DFT results

| crystal | system | functional | result |
|---|---|---|---|
| protonolysis reaction Sn(CH₃O)(CH₃)₃(g) + CH₃OH(g) → Sn(CH₃O)₂(CH₃)₂(g) + CH₄(g) | - | ωB97X-D3(BJ) | distance between the newly bonded Sn and O atoms in the first product 1.97 Å; MBO of the newly formed Sn–O bond in product 1 0.85; first product's Hirshfeld charge on tin 0.66 e; length of the newly formed H–C bond in the second product 1.10 Å; Mayer bond order of the new H-C bond in the second product 1.00 |
| transition state in the aqueous cleavage of the Sn-O bond of Sn(CH3)(OH)2-OSn(OH)2CH3 (a cluster model of a tin-oxo resist) by acid hydrolysis with H3O⁺ | 3 further explicit waters, etchant at 1 mol/L, hydrolysis; at this point: Sn-O breaks | B3LYP-D4/C-PCM | Sn–O_LG distance (LG: leaving group) 3.179 Å; imaginary frequency (absolute value) 42 cm⁻¹ |
| second transition structure along the aqueous reaction pathway for F⁻-mediated Sn–O scission in SnO modeled as a Sn(OH)-OSnOH cluster | 3 further explicit waters, etchant at 1 mol/L, a path on which the metal first binds the new group; at this point: Sn-O breaks | B3LYP-D4/C-PCM | Sn–O_LG distance (LG: leaving group) 3.273 Å; imaginary frequency (absolute value) 45 cm⁻¹ |